rVV10 gives I8Br3Cl (space group P1) an average distance d_avg from Cl to the 2 nearest atoms of 2.687 angstrom. r²SCAN predicts that orthorhombic Rb2V2Br5Cl (space group #38) (remark: not the ground state) has an average distance d_avg from Cl to the 2 nearest atoms of 2.483 angstrom. GGA-PBEsol predicts that triclinic Rb2LuGaBr5Cl (space group #1) has an average distance d_avg from Cl to the 2 nearest atoms of 2.750 angstrom. rVV10 gives monoclinic Ga4Br3Cl (space group #8) an average distance d_avg from Cl to the 2 nearest atoms of 2.472 angstrom and an average distance d_avg from Br to the 2 nearest atoms of 2.609 angstrom.